crystal	space group	system	functional	remark	result
rhombohedral TiSTe	No. 166	ultrathin sheet, 3-layer slab	optB88-vdW	doubtful	electron work function 4.83 eV
monoclinic FrRbO₄	No. 12	-	HSE06	-	D(E) averaged from about 0.2 eV below to about 0.2 eV above EF 1.517 states/eV per atom
Te₂Se	-	ultrathin sheet	PBEsol	-	calculated largest eigenvalue gap in the neighborhood of the Fermi level 0.755 eV; calculated E_gap (HOMO-LUMO) 0.755 eV
wurtzite-stannite Cu₂MnGeS₄	-	neutral antisite germanium on the manganese sublattice, 32-atom supercell	r2SCAN	-	M_tot per cell 15 Bohr magnetons; largest local spin magnetic moment μ_spin 4.304 Bohr magnetons
cubic Ba₂SnTiO₆	No. 225	neutral oxygen vacancy, 40-atom supercell	r2SCAN	-	average nearest-neighbor outward relaxation at the defect site -0.040 angstrom; greatest distance moved by any host atom 0.312 angstrom
tetragonal TiIr₂Co₃Al₂	No. 115	neutral cobalt vacancy (8-fold site), 32-atom supercell	PBEsol+DMFT	-	largest lasting magnetic moment of any d shell in the paramagnetic regime 1.772 Bohr magnetons; max. instantaneous d moment 1.957 Bohr magnetons
cubic Sc₆Si₂C	No. 225	(111) surface, slab thickness = 20.0 Å	HSE06	-	D(E) averaged from about 0.2 eV below to about 0.2 eV above EF 0.744 states/eV per atom
MoNiSi	Pnma	-	r2SCAN	-	cell parameter a 6.009 angstrom; lattice constant b 3.583 angstrom; c lattice constant 6.997 angstrom; calculated density 8.058 g/cm^3; average nearest-neighbor distance 2.362 angstrom; minimum distance between any two atoms 2.264 angstrom
monoclinic TiMo₃S₇Se	No. 6	neutral sulfur vacancy (site 4 of 7), 24-atom supercell	GFN1-xTB (tight binding)	doubtful: it relaxed to a cell whose proportions differ from the given one's by over 8%	D(E) averaged from about 0.4 eV below to about 0.4 eV above EF 0.516 states/eV per atom
orthorhombic perovskite calcium zirconate	-	rhodium incorporated on the calcium sublattice, 1-in-8 replacement	LDA	-	M_tot per cell 3 Bohr magnetons; largest local spin magnetic moment μ_spin 2.166 Bohr magnetons
tetragonal La₃Ag₂Zn	No. 123	-	PET-MAD-S 1.6 (machine-learned potential)	-	E_form -0.28 eV/atom
cubic CoNiZnGe	No. 216	neutral antisite germanium on the cobalt sublattice, 32-atom supercell	r²SCAN+rVV10	-	D(E) averaged from about 0.4 eV below to about 0.4 eV above EF 0.345 states/eV per atom; spin polarisation of the electronic states near the Fermi level -12.44 %; largest local spin magnetic moment μ_spin 1.225 Bohr magnetons